Simulation summary

MACE-MPA-0 (machine-learned potential) predicts that Ag2GeTe3 (Cc) (remark: without LO-TO splitting) has a highest-frequency Γ mode without LO–TO splitting of 191 cm-1.